First-principles data

When Hf<sub>2</sub>Nb<sub>2</sub>CN<sub>2</sub> in Imm2, No. 44 is calculated with DFT (PBEsol), the density of states within about 0.4 eV of the Fermi level is 0.414 states/eV per atom. When CoC<sub>6</sub>N<sub>6</sub>H<sub>8</sub>O<sub>2</sub> in C2/m, No. 12 is calculated with vdW-DF2, the largest spin moment on one atom is 2.593 μB. We ran hybrid DFT (HSE06) on Sb at the S position (Sb<sub>S</sub>) in NaHS in R3m, No. 160 (site fraction 1/12) and found that its calculated widest gap near the Fermi level is 2.366 eV, its calculated gap between filled and empty levels is 0.000 eV, its net spin moment of the cell is 1 μB and its largest spin moment on one atom is 0.530 μB. When the (001) surface of Ta2WGe6 in C222 (6.7 Å film) is calculated with rev-vdW-DF2, the density of states within about 0.2 eV of the Fermi level is 0.793 states/eV per atom. We ran DFT (PBEsol) on a (010) thin film of AgF<sub>2</sub> (~11 Å thick) and found that its work function is 7.26 eV. We ran DFT (r2SCAN) on Y at the vanadium position (Y<sub>V</sub>) in zircon ScVO<sub>4</sub> (site fraction 1/6) and found that its substitution energy is 3.16 eV. When Mg<sub>3</sub>Y<sub>3</sub>RhPd<sub>2</sub> in P-62m, No. 189 is calculated with DFT (r2SCAN), the volume is 21.4 Å³/atom. We ran DD-r2SCANH on ZnS in C222, No. 21 and found that its calculated band gap is 2.90 eV. Experimentally, ZnS (cubic, F-43m) has a band gap of 3.68 eV (298 K). We ran mBEEF on a neutral Al-on-P antisite (Al<sub>P</sub>) (next to 4 Al) in In<sub>2</sub>Al<sub>3</sub>P<sub>2</sub>As<sub>3</sub> in Cm, No. 8 (30 atoms per supercell, pure elements as reference) (remark: doubtful: it includes the strain energy of another functional's geometry) and found that its formation energy is 3.97 eV. When the (010) surface of La<sub>2</sub>AlSi in Pmc2<sub>1</sub>, No. 26 (d<sub>slab</sub> = 12.1 Å) is calculated with HISS+SOC, the density of states within about 0.2 eV of the Fermi level is 0.823 states/eV per atom. We ran DFT (PBEsol) on V2CoNiSi2 in R-3m and found that its volume is 13.4 Å³/atom. When Rh at the Mg position (Rh<sub>Mg</sub>) (4-fold site) in Mg<sub>3</sub>Nb<sub>6</sub>O<sub>11</sub> in P-3m1, No. 164 (site fraction 1/6) is calculated with DFT (PBEsol) (remark: doubtful), the largest spin moment on one atom is 1.397 μB. When HfZrC in P3m1 is calculated with DFT-LDA, the density of states within about 0.4 eV of the Fermi level is 0.798 states/eV per atom. We ran hybrid DFT (HSE06) on the (010) surface of BaMnF<sub>4</sub> in Cmc2<sub>1</sub>, No. 36 (d<sub>slab</sub> = 7.5 Å) (remark: not the ground state) and found that its ionization energy is 5.98 eV. We ran DFT (PBEsol) on Ga at the Si position (Ga<sub>Si</sub>) in BaSr<sub>2</sub>MgSi<sub>2</sub>O<sub>8</sub> in P-3m1, No. 164 (site fraction 1/6) and found that its net spin moment of the cell is 0.996 μB and its largest spin moment on one atom is 0.211 μB. We ran DFT (PBEsol) on a neutral vacancy on the Hf sublattice (V<sub>Hf</sub>) in HfNi<sub>2</sub>ZnAl<sub>4</sub> in I4/mmm, No. 139 (32 atoms per supercell, pure elements as reference) and found that its formation energy is 2.67 eV.